Simulation summary

When an O atom (neighbours Zn at 1.90 Å (which has 3 O), Ga at 1.96 Å (5 O), In at 2.23 Å (5 O), In at 2.49 Å (5 O); 3.26 Å from the defect) at an O vacancy (charge +2; the missing O was bonded to 1 Ga and 2 Zn; nearest metals Zn at 2.1 Å, Zn at 3.1 Å, Zn at 3.3 Å, Zn at 3.4 Å and In at 3.4 Å) in low-density non-crystalline InGaZnO4 (mass density 5.24 g/cm³) is calculated with LAK ΔSCF on r2SCAN geometries (remark: not checked against measurements; a learned potential made the glass; includes a lasting rearrangement of the glass; without the cell's charged background, about 0.2 eV higher per unit of positive charge), the O 1s XPS binding energy shift vs. the mean over O atoms in the defect-free film is 0.39 eV. When an O atom (in Cl2MoO; bonded to Mo) of the adsorbed product of the step O-MoOCl3* + H → O-MoOCl2* + HCl (earlier: MoOCl4 binds at O-H and loses Cl as HCl) on (101)-oriented α-cristobalite SiO2 with a single-silanol surface concentration of 4.9 × 10¹⁴ cm⁻² (surface coverage 0.61 nm⁻²) is calculated with HSE06 ΔSCF on r2SCAN+rVV10 geometries (remark: not checked against measurements; the product may have lower forms), the O 1s XPS chemical shift referenced to the O atom bonded to Mo in the free MoOCl4 molecule is -1.78 eV. We ran PBEsol ΔSCF on HSE06+D3(BJ) geometries on an O atom (bonded to 1 H at 0.96 Å and 1 Si at 1.61 Å with an angle of 120°; 3.3 Å into the amorphous SiO2 from the interface) in a stack of amorphous SiO2/monolayer MoS2 stack (remark: atoms' shifts narrowly missed their lab check; one small model of the interface) and found that its O 1s CLS vs. mean BE inside a-SiO2 is 0.51 eV, its initial-state shift ΔE_B of the O 1s level relative to its mean in the interior of the amorphous SiO2 is -0.09 eV and its O 1s final-state shift vs. the mean BE inside the a-SiO2 layer is 0.60 eV. We ran r2SCAN ΔSCF on an O atom (neighbours Zn at 1.96 Å (which has 4 O), Zn at 2.23 Å (5 O), In at 2.24 Å (4 O), In at 2.28 Å (6 O); 2.89 Å from the defect) at an O vacancy holding one H (charge +1; as H on metal; the missing O was bonded to 2 In and 1 Ga; nearest metals In at 2.1 Å, In at 2.4 Å, Zn at 2.6 Å, Ga at 2.7 Å and Zn at 3.1 Å) in amorphous In-Ga-Zn oxide (In:Ga:Zn = 2:1:1) (remark: not checked against measurements; a learned potential made the glass; without the cell's charged background, about 0.2 eV higher per unit of positive charge) and found that its O 1s XPS binding energy shift vs. the mean over O atoms in the defect-free film is 0.16 eV.